Calculated properties

HSE06+D3 gives Hg4TeSe3 (Pmm2) a net magnetic moment μ of 0.00 μB per atom.
r2SCAN+rVV10 gives InGaTe (Cmcm) a net magnetic moment μ of 0.00 μB per atom.
r2SCAN meta-GGA gives Mn2ScO5 (Cmcm) a net magnetic moment μ of 0.00 μB per atom.
r2SCAN+rVV10 gives Li2TcF6 (P42/mnm) (remark: the magnetic order is undecided) a net magnetic moment μ of 0.00 μB per atom.
r2SCAN+rVV10 predicts that Cu2CdGeS4 (Pc) has a net magnetic moment μ of 0.00 μB per atom.
r2SCAN meta-GGA predicts that AgCuZnSnSe4 (I-4) has a net magnetic moment μ of 0.00 μB per atom.
r2SCAN meta-GGA gives Cu3VTeS3 (R3m) a net magnetic moment μ of 0.00 μB per atom.
r2SCAN meta-GGA predicts that Hg2Cd2ZnTe5 (C2) has a net magnetic moment μ of 0.00 μB per atom.
r2SCANh predicts that Sc4Nb4(PO4)8(SO4)3(SeO4) (P1) has a net magnetic moment μ of 0.00 μB per atom.
r2SCAN+rVV10 gives Li4HfTe4 (I-42m) a net magnetic moment μ of 0.00 μB per atom.
r2SCAN meta-GGA gives Sr16Ru15O48 (P-1) (remark: the magnetic order is undecided) a net magnetic moment μ of 0.38 μB per atom.
GGA-PBEsol predicts that NaRe2O6 (Fm-3m) has a net magnetic moment μ of 0.00 μB per atom.
r2SCAN+rVV10 predicts that Cu16Mg8Sn7RuTe32 (I-42m) has a net magnetic moment μ of 0.00 μB per atom.
r2SCAN0 predicts that Sr23ScZr4O32 (Cmmm) has a net magnetic moment μ of 0.00 μB per atom.
r2SCAN+U gives PbCeV2O8 (I-4) a net magnetic moment μ of 0.00 μB per atom.
r2SCAN+rVV10 gives TiGeTe6 (C2/m) a net magnetic moment μ of 0.00 μB per atom.
r2SCAN meta-GGA predicts that Ti3Zn3N (Fd-3m) (remark: the magnetic order is undecided) has a net magnetic moment μ of 0.00 μB per atom.
r2SCAN+rVV10 gives MgAsS3 (C2/m) a net magnetic moment μ of 0.00 μB per atom.
r2SCAN+rVV10 predicts that Ag16Hg7NiSn8Se8S24 (Cm) has a net magnetic moment μ of 0.00 μB per atom.
r2SCAN meta-GGA gives Zr7IrO16 (P1) (remark: the magnetic order is undecided) a net magnetic moment μ of 0.04 μB per atom.
r2SCAN meta-GGA predicts that RaSi4O9 (P321) has a net magnetic moment μ of 0.00 μB per atom.
HSEsol gives MgGe26Te27 (Fm-3m) a net magnetic moment μ of 0.00 μB per atom.
HSE06 hybrid DFT predicts that NaNd3GeS7 (P6_3) (remark: 4f moments left out) has a net magnetic moment μ of 0.00 μB per atom.
r2SCAN meta-GGA predicts that Bi4O7 (P-1) has a net magnetic moment μ of 0.00 μB per atom.